Computed values

crystal  symmetry  case  theory  remark  result
(100) Ca<sub>2</sub>Ir<sub>2</sub>In surface  No. 127  13.7 Å film  HSE12s  -  density of states within about 0.2 eV of the Fermi level 0.341 states/eV per atom
BaPdS<sub>2</sub>  No. 63  -  PBEsol  -  theoretical smallest direct gap 0.166 eV
CaYPd<sub>6</sub>  No. 187  neutral calcium antisite on the yttrium site, 48-atom cell  r2SCAN  -  mean outward shift of the defect site's first shell of neighbours 0.015 Å; largest shift of a host atom 0.018 Å
CaPd4P2  P42/mnm  (001) surface, 7.4 Å film  r2SCAN+D3(BJ)  -  theoretical band gap 0.00 eV
Zr<sub>5</sub>Ga<sub>2</sub>C<sub>3</sub>  No. 12  aluminum atom occupying a gallium lattice site, 1 in 6  HSE06  -  density of states within about 0.4 eV of the Fermi level 0.244 states/eV per atom
BaIr<sub>2</sub>Sn<sub>2</sub>  No. 67  aluminum atom occupying a tin lattice site (4-fold site), 1 in 12  HSE06  -  density of states within about 0.4 eV of the Fermi level 0.418 states/eV per atom
CsNa<sub>2</sub>H<sub>3</sub>  No. 71  calcium atom occupying a sodium lattice site, 1 in 18  mBEEF  doubtful: it includes the strain energy of another functional's geometry  substitution energy 0.80 eV
TiMoC<sub>2</sub>  No. 160  silicon atom occupying a carbon lattice site (site 2 of 2), 12.5% Si  r2SCAN  -  lattice constant a 3.085 Å; lattice constant c 15.99 Å; mean distance from the doped site to its 6 nearest neighbours 2.312 Å; change in volume per atom 7.059 %